## Cr5B3 (I4/mcm), geometry optimized at the r²SCAN level
LAK + Boltzmann transport with a constant relaxation time results
remark: the same calculation in r2SCAN missed its lab check on Hall coefficients for a constant mean free path
ordinary weak-field Hall coefficient at 295 K (negative if electron-like) (field along a): -1.94 ×10⁻¹⁰ m³/C
ordinary weak-field Hall coefficient at 295 K (negative if electron-like) (field along c): -3.27 ×10⁻¹⁰ m³/C
ordinary weak-field Hall coefficient at 295 K (negative if electron-like) (averaged over directions): -2.38 ×10⁻¹⁰ m³/C

## oxygen vacancy with 2 incorporated hydrogen atoms near the interface of amorphous Al2O3 on amorphous InGa3Zn2O8, in the amorphous Al2O3, 5.2 Å away from interface 1
DFT (r2SCAN) results
remark: one site in one model; a lower structure may be missing; the passivant doesn't stay bonded at the defect; not checked against measurements
binding energy (positive if bound) relative to 2 separate atoms of interstitial H 4.1 Å into the amorphous Al2O3 (Fermi level at the VBM of amorphous InGa3Zn2O8): 0.11 eV
binding energy (positive if bound) relative to 2 separate atoms of interstitial H 4.1 Å into the amorphous Al2O3 (Fermi level at mid-gap of amorphous InGa3Zn2O8): 0.11 eV

## Si–F bond-breaking reaction in water between NH3 and the Si(SiH3)3–F cluster model of halogen-etched Si, 1 M etchant, 3 more waters treated explicitly, associative channel
r2SCAN-D4/SMD//B3LYP-D4 results
remark: this method missed its lab check; the change with temperature is unreliable
log10 of the Eyring rate per bond in s⁻¹ (80 °C, 1 mol/L of etchant): -0.2

## amorphous indium-zinc oxide (1:3 In:Zn), Zn atom (bonded to 4 O at 1.89 to 2.22 Å), melt-quench model no. 4, without defects
r2SCAN with semicore states results
remark: such values missed their lab check; a learned potential made the glass
quadrupole coupling C_Q of ⁶⁷Zn: 35.3 MHz

## NH3 on Cp-precovered Mo(110) (1.7 Cp/nm²), periodic surface cell of 1.75 square nanometres
optB88-vdW//rev-vdW-DF2 results
remark: the same calculation in rev-vdW-DF2 missed its lab check on clean surfaces; the clean surface's cell may differ in width
change in adsorption energy from the clean surface (positive if weaker): 0.20 eV

## InGaZnO4 (amorphous), O atom (bonded to 3 In and 1 Ga; to 2 In and 1 Ga without the defect; 2.08 Å from the defect) at an O vacancy holding one H (charge +1; as H on metal; the missing O was bonded to 3 In and 1 Ga; nearest metals In at 1.9 Å, In at 2.1 Å, Ga at 2.4 Å, In at 2.4 Å and Ga at 3.3 Å)
DFT (r2SCAN) results
remark: such values missed their lab check; a learned potential made the glass; includes a lasting rearrangement of the glass
quadrupole coupling C_Q of ¹⁷O: -1.04 MHz
field-gradient asymmetry η: 0.66

## addition reaction MoO2F2 + N2H4 → MoO(NH2NH)(OH)F2 in the gas phase
ωB97X-D3(BJ) results
activation entropy at 298 K and 1 bar (from separated reactants, singlet path): -177.2 J/(mol K)
zero-point contribution to the activation enthalpy (from separated reactants, singlet path): -4.5 kJ/mol

## an isolated pair of neutral Ir and Pb atoms, lowest electronic state found, relative to the separate atoms
scalar-relativistic LDA results
remark: not checked against measurements
interaction energy (1 Å apart): 369.0 eV
interaction energy (1.1 Å apart): 234.9 eV

## α-cristobalite SiO2(101) with 4.9 single Si-OH groups per nm², reaction Ga-O-H* + HfCl4 → Ga-O-HfCl3* + HCl (next cycle's ligand exchange; following O-H* + GaMe3 → O-GaMe2* + CH4 and then O-GaMe2* + H2O → O-GaMe(OH)* + CH4 and then O-GaMe(OH)* + H2O → O-Ga(OH)2* + CH4; the grafted Ga is bonded to one O and one OH of the surface), 1.63 nm² simulation cell
transition-state theory on ωB97M-V//r2SCAN+rVV10 results
remark: r2SCAN+rVV10 missed its lab check on barriers; the products lie above the transition state
log10 of the rate constant of crossing the barrier in s⁻¹ (from the adsorbed state, 100 °C): 0.5
log10 of the rate constant of crossing the barrier in s⁻¹ (from the adsorbed state, 200 °C): 3.2
log10 of the rate constant of crossing the barrier in s⁻¹ (from the adsorbed state, 300 °C): 5.0
log10 of the rate constant of crossing the barrier in s⁻¹ (from the adsorbed state, 400 °C): 6.2

## CH3CNCH3* on the Si-terminated RhSi(011) surface (MnP structure type, axes b < a < c)
optB88-vdW//rev-vdW-DF2 results
remark: the same calculation in rev-vdW-DF2 missed its lab check
formation energy (against CH4(g), NH3(g) and H2(g)): 2.12 eV

## the gas-phase dissociative ionization e⁻ + IrCp(C2H4)(CO) → IrCp(C2H4) + CO⁺ + 2 e⁻
ωB97M-V//ωB97X-D3(BJ) results
remark: not checked against measurements
thermochemical threshold energy at 0 K: 16.71 eV

## CdTe (F-43m), intrinsic stacking fault on (111), free-hole density of 10×10²⁰ /cm³
LDA on r2SCAN geometries results
remark: not checked against measurements
fault energy: 15.9 mJ/m²

## CH3 transfer from adsorbed Si(CH3)(OC(CF3)(CHC(CF3)(O))) to the Ir(111) surface leaving adsorbed SiOC(CF3)(CHC(CF3)(O))
optB88-vdW//rev-vdW-DF2 results
remark: not checked against measurements
reaction energy (each species adsorbed separately): 0.75 eV

## Si(100) 2×1 with both atoms of every dimer bearing one H, etch step (*Si)2(*SiH)GeF + HF(g) → (*Si)(*SiH)GeF2 + *SiH (HF breaking the Ge-Si back bond; Ge in place of the reacting Si atom), in-plane supercell area: 1.18 nm2
r2SCAN+rVV10 results
length of the new Ge-F bond in the product: 1.74 Å
length of the new Si-H bond in the product: 1.49 Å

## zinc-blende Ge0.5Si0.5, beryllium-for-silicon substitution, ordered host, 1×10²⁰ defects per cm³ in charge state -2, excluding free-carrier scattering
HSE06 (partly with r2SCAN force constants) + T-matrix and Boltzmann transport results
remark: the same calculation in r2SCAN missed its lab check on dopants that give free carriers; the change in the bonds probably reaches beyond the atoms calculated; the real, disordered material conducts heat much less well
reduction of the lattice thermal conductivity at 300 K: 24 %
added thermal resistivity at 300 K: 2.4 m K/kW

## w-ZnSe with a 180° domain wall on (10-10), IDB*-type zigzag inversion domain boundary
r2SCAN+rVV10 results
remark: not checked against measurements; small changes of the gap are unreliable
computed band gap (of a single domain, on the supercell's k-mesh): 1.93 eV
computed band gap (with the walls, on the supercell's k-mesh): 1.97 eV
valence band edge relative to a single domain's: -0.01 eV
conduction band edge relative to a single domain's: 0.03 eV

## SiClI3 adsorbed at the Ni-terminated (100) face of δ-Ni2Si, with axes b < a < c
rev-vdW-DF2 results
remark: some starts fell apart, so it may be short-lived
zero-point energy change on adsorption: 0.01 eV
net Bader charge on the adsorbate: 0.05 e
work function change on adsorption (one adsorbate per 1.05 nm²): -0.44 eV
highest harmonic wavenumber of the adsorbate: 521 cm-1

## gas-phase dissociative ionization e⁻ + Ti(NH2)2(NMe2) → Ti(NH2)(NMe2) + NH2⁺ + 2 e⁻
B2GP-PLYP-D3(BJ)//ωB97X-D3(BJ) results
remark: not checked against measurements; a structure keeps a stray imaginary mode
thermochemical threshold energy at 0 K: 15.20 eV

## bare Ru(0001) slab, reaction Ru(tmm)(CO)3 → C7H5O3Ru* + H* (by C-H scission; Ru(tmm)(CO)3 = tricarbonyl(trimethylenemethane)ruthenium) at a full inhibitor layer of benzaldehyde (bound by benzaldehyde → C7H5O* + ½ H2; 2.5 per nm²), less one molecule per cell,, cell footprint 1.57 nm², gas pressure set to 10 Pa
transition-state theory on optB88-vdW//r2SCAN+rVV10 results
remark: not checked against measurements; with estimated vibrations
Arrhenius activation energy of the reaction from the adsorbed state (250 °C): 0.69 eV
log10 of the rate constant of the reaction from the adsorbed state in s⁻¹ (250 °C): 5.8
log10 of the reverse rate constant in s⁻¹ (250 °C): 9.1
log10 of the reaction probability per collision (250 °C): -4.5

## gas-phase dissociative electron attachment e⁻ + PMe2(NCO) → PMe2 + NCO⁻
PBE0-D3(BJ)//ωB97X-D3(BJ) results
remark: not checked against measurements
thermochemical threshold energy at 0 K: 0.42 eV

## gas-phase dissociation TeH(iPr) → Te(iPr) + H
PBE0-D3(BJ)//ωB97X-D3(BJ) results
remark: not checked against measurements; a structure keeps a stray imaginary mode
bond dissociation energy at 0 K: 2.65 eV

## 4H-SiC (P63mc), Pt on Si's site, on the hexagonal site of Si, net spin 0 μB at charge +2 and 1 μB at charge +1
hybrid DFT (HSE06) results
remark: such values missed their lab check
emission width at 0 K (electron capture at charge +2): 0.34 eV

## a free-standing (101) film of 8 cation layers cut from monoclinic (P21/c) HfO2, with 2 H2O taken up on each face per 41 Å² cell
r2SCAN+rVV10 results
remark: the same calculation in HSE06 missed its lab check; sensitive to the arrangement of H; the k-mesh can miss a band edge
ionisation energy (from the bulk band edge, mean of both faces): 7.11 eV

## clean TiN(100) surface, reaction [C2H3O2]* + TiCl4 → Cl* + [C2H3O2]TiCl3* at a full inhibitor layer of acetic acid (bound by AcOH → C2H3O2* + ½ H2; 5.6 per nm²), 1.78 nm² periodic slab model
optB88-vdW//r2SCAN+rVV10 results
remark: not checked against measurements; an unconfirmed saddle
transition-state energy (relative to the separated reactants): -0.22 eV